Computed values

## H abstraction from BH3* forming BH2* and H* on Mo(110) functionalized with 2.3 acac per nm², 1.75 nm² cell, acac: acetylacetonate
harmonic transition-state theory on optB88-vdW//rev-vdW-DF2 results
remark: the same calculation in rev-vdW-DF2 missed its lab check on clean surfaces' barriers; the layer has a lower arrangement that the search missed; the barrier may be too high, as the path starts above the reactants' lowest state; any barrier to entering the layer is left out
base-10 logarithm of the reaction probability per incident gas molecule at 300 °C, if not blocked by the layer: 0.0

## reaction Rh(acac)(cod)* → Rh(cyclo[CH2CH2CHCHCH2CHCHCH])(acac)* + H* on Rh(211) precovered with 11.2 B per nm², 1.78 nm² cell, acac: acetylacetonate, cod: 1,5-cyclooctadiene
harmonic transition-state theory on rev-vdW-DF2 results
remark: this method missed its lab check on clean surfaces' barriers; the barrier may be far too high, as the path may not begin at the reactant's lowest pose; may be too fast, as any rise to the separated fragments isn't counted
reactive sticking coefficient at 300 °C (log10): 0.0